Simulation summary

Calculations on Pa₂BaSe₅ in I4/mcm, No. 140 with r2SCAN+rVV10 yield a principal EFG component V_zz at the Ba site of 0.12 ×10²¹ V/m², a η of the EFG at Ba of 0.00, a Ba NQCC (absolute value) of 0.711 MHz and a highest-frequency Ba NQR line of 0.355 MHz.
With r2SCAN+rVV10, we obtain for NiGeS₃ in C2/m, No. 12 a principal EFG component V_zz at the Ni site of -12.8 ×10²¹ V/m², a η of the EFG at Ni of 0.05, a Ni NQCC (absolute value) of 50.3 MHz, a highest-frequency Ni NQR line of 25.1 MHz, a principal EFG component V_zz at the Ge site of -0.45 ×10²¹ V/m² and a η of the EFG at Ge of 0.20.
Calculations on InMg₂Ca₆ in P3̄m1, No. 164 with r²SCAN yield a principal EFG component V_zz at the Mg site of -0.02 ×10²¹ V/m², a principal EFG component V_zz at the In site of 3.23 ×10²¹ V/m², a η of the EFG at In of 0.00, an In NQCC (absolute value) of 60.4 MHz and a highest-frequency In NQR line of 10.1 MHz.
With r²SCAN, we obtain for GaMg₂LaSi in I4mm, No. 107 a principal EFG component V_zz at the Si site of 2.46 ×10²¹ V/m² and a η of the EFG at Si of 0.00.
Calculations on AuAgSe in C2/m, No. 12 with r²SCAN yield a principal EFG component V_zz at the Ag site of 7.32 ×10²¹ V/m², a η of the EFG at Ag of 0.56, a principal EFG component V_zz at the Se site of -11.6 ×10²¹ V/m² and a η of the EFG at Se of 0.40.
Calculations on Dy₂RbCl₇ in Pnma, No. 62 with r2SCAN+rVV10 yield a principal EFG component V_zz at the Rb site of 2.34 ×10²¹ V/m², a η of the EFG at Rb of 0.04, a Rb NQCC (absolute value) of 7.54 MHz and a highest-frequency Rb NQR line of 3.77 MHz.
Calculations on GaScO₃ in C2/c, No. 15 with r²SCAN yield a principal EFG component V_zz at the Ga site of -4.14 ×10²¹ V/m², a η of the EFG at Ga of 0.19, a Ga NQCC (absolute value) of 17.1 MHz and a highest-frequency Ga NQR line of 8.60 MHz.
Calculations on K2Mg2Se2S in C2/m with r2SCAN+rVV10 yield a principal EFG component V_zz at the K site of 2.70 ×10²¹ V/m², a η of the EFG at K of 0.19, a K NQCC (absolute value) of 3.93 MHz, a highest-frequency K NQR line of 1.98 MHz, a principal EFG component V_zz at the Mg site of -1.07 ×10²¹ V/m² and a η of the EFG at Mg of 0.52.